## trigonal sodium copper sulfide NaCu3S2 (P-3m1)
PET-OMAD-S (machine-learned potential) results
softest optical mode frequency at q = 0 (negative if unstable): -33.44 cm⁻¹

## Nb3Mo2Co (P4/mmm)
r²SCAN results
softest optical mode frequency at q = 0 (negative if unstable): 72.36 cm⁻¹

## orthorhombic lead cadmium selenide PbCd2Se3 (Imm2)
GGA-PBEsol results
softest optical mode frequency at q = 0 (negative if unstable): 20.86 cm⁻¹
⟨ε_∞⟩: 7.669
orientationally averaged refractive index in the long-wavelength limit: 2.769

## trigonal ordered Mg0.5Cd0.5S (P3m1), -3% uniaxial strain along [1-100], other dimensions held
CHGNet 0.3.0+D3(BJ) (machine-learned potential) results
softest optical mode frequency at q = 0 (negative if unstable): 29.83 cm⁻¹

## orthorhombic magnesium tantalum oxide MgTa2O6 (Amm2)
r²SCAN results
softest optical mode frequency at q = 0 (negative if unstable): 59.48 cm⁻¹

## trigonal Hg4Mg2Se5Te (P3m1), on the lattice of Mg2Cd4Se5Te
r²SCAN results
softest optical mode frequency at q = 0 (negative if unstable): 15.30 cm⁻¹

## scheelite WSrO4, +0.75% uniaxial strain along [110]
r²SCAN results
softest optical mode frequency at q = 0 (negative if unstable): 75.68 cm⁻¹
⟨ε_∞⟩: 3.338
orientationally averaged refractive index in the long-wavelength limit: 1.827
lab value: unstrained WSrO4 (scheelite, I41/a): refractive index 1.8765 (single crystal, at 808 nm, in the basal plane, minimum deviation prism)

## rhombohedral Ga2In5Sb3As4 (R3m), -3.6% uniaxial strain along [0001], other dimensions held
GGA-PBEsol results
softest optical mode frequency at q = 0 (negative if unstable): 19.94 cm⁻¹

## cubic ordered Mg1.75Zn0.25Ge (P-43m)
LDA results
softest optical mode frequency at q = 0 (negative if unstable): 92.01 cm⁻¹

## monoclinic zirconium indium sulfide Zr2InS4 (P2/m)
MACE-MPA-0 (machine-learned potential) results
softest optical mode frequency at q = 0 (negative if unstable): 40.01 cm⁻¹

## hexagonal hafnium germanide HfGe2 (P6222)
HSE results
softest optical mode frequency at q = 0 (negative if unstable): 85.22 cm⁻¹

## La3MgN (P4/mmm)
PET-OMat-S (machine-learned potential) results
softest optical mode frequency at q = 0 (negative if unstable): 72.24 cm⁻¹

## rhombohedral Sc4ZnP4S (R3m)
HSE results
softest optical mode frequency at q = 0 (negative if unstable): 30.38 cm⁻¹

## trigonal cesium lithium zinc fluoride CsLiZnF6 (P312)
PET-MAD-S 1.6 (machine-learned potential) results
softest optical mode frequency at q = 0 (negative if unstable): 60.08 cm⁻¹

## monoclinic yttrium silver oxide YAgO2 (C2/m)
GGA-PBEsol results
remark: doubtful: it relaxed to a cell whose proportions differ from the given one's by over 8%
softest optical mode frequency at q = 0 (negative if unstable): 90.91 cm⁻¹
⟨ε_∞⟩: 5.142
orientationally averaged refractive index in the long-wavelength limit: 2.268

## monoclinic zinc nitride ZnN6 (C2)
GGA-PBEsol results
softest optical mode frequency at q = 0 (negative if unstable): 54.26 cm⁻¹
⟨ε_∞⟩: 3.071
orientationally averaged refractive index in the long-wavelength limit: 1.752

## Ni2SiO4 spinel, +1.6% biaxial strain in the (110) plane
rigid-ion Morse (force field) results
softest optical mode frequency at q = 0 (negative if unstable): 143.2 cm⁻¹

## CsCl-type AlNi, +1% uniaxial strain along [110]
LDA results
softest optical mode frequency at q = 0 (negative if unstable): 298.7 cm⁻¹

## Mg2Cd3Se3Te2 (R3m), -1.2% uniaxial strain along [0001]
r²SCAN results
softest optical mode frequency at q = 0 (negative if unstable): 22.65 cm⁻¹

## AcGaF6 (R-3m), at 4 GPa
HSE results
softest optical mode frequency at q = 0 (negative if unstable): -67.19 cm⁻¹

## orthorhombic copper zinc chloride CuZnCl3 (Cmc21)
PET-MAD-S 1.6+D3(BJ) (machine-learned potential) results
softest optical mode frequency at q = 0 (negative if unstable): -64.88 cm⁻¹

## cubic MnBa2TeO6 (Fm-3m), -0.75% biaxial strain in the (001) plane
HSE results
remark: not the ground state
softest optical mode frequency at q = 0 (negative if unstable): 93.22 cm⁻¹

## cubic Nb-Cr-Ru compound Nb3CrRu4 (Im-3m)
GGA-PBEsol results
softest optical mode frequency at q = 0 (negative if unstable): -34.27 cm⁻¹

## tetragonal Mn-Fe-Ni compound Mn3FeNi2 (P4/mmm), -3% biaxial strain in the (110) plane
SevenNet-l3i5 (machine-learned potential) results
remark: doubtful: it relaxed to a cell whose proportions differ from the given one's by over 8%
softest optical mode frequency at q = 0 (negative if unstable): 119.3 cm⁻¹

## monoclinic LaAcCs2TeS3 (Pm), on the lattice of Cs2AcLaSeS3
r²SCAN results
softest optical mode frequency at q = 0 (negative if unstable): 39.51 cm⁻¹
⟨ε_∞⟩: 4.700
orientationally averaged refractive index in the long-wavelength limit: 2.168

## monoclinic tin titanium sulfide Sn2TiS6 (C2/m), on the lattice of Sn2TiSe6
r2SCAN+rVV10 results
softest optical mode frequency at q = 0 (negative if unstable): -129.6 cm⁻¹

## orthorhombic SnIn2TeO8 (Cmmm)
HSE results
softest optical mode frequency at q = 0 (negative if unstable): 109.3 cm⁻¹

## monoclinic aluminum bismuth selenide AlBiSe (P21/m), +1.2% uniaxial strain along [010]
LDA results
softest optical mode frequency at q = 0 (negative if unstable): 49.23 cm⁻¹

## monoclinic SbTeCl (C2/m), on the lattice of SbSeCl
rVV10 results
softest optical mode frequency at q = 0 (negative if unstable): 40.95 cm⁻¹

## hexagonal yttrium thallium selenide YTlSe2 (P63/mmc)
r²SCAN results
softest optical mode frequency at q = 0 (negative if unstable): 33.33 cm⁻¹
⟨ε_∞⟩: 7.210
orientationally averaged refractive index in the long-wavelength limit: 2.685
n_e − n_o: 0.142

## NaCl-type GaTe, -3% uniaxial strain along [111], other dimensions held
LDA results
softest optical mode frequency at q = 0 (negative if unstable): 100.1 cm⁻¹

## tetragonal Sr-Zr-Pd compound SrZrPd2 (P4/mmm), -1.5% biaxial strain in the (001) plane
r²SCAN results
softest optical mode frequency at q = 0 (negative if unstable): 65.44 cm⁻¹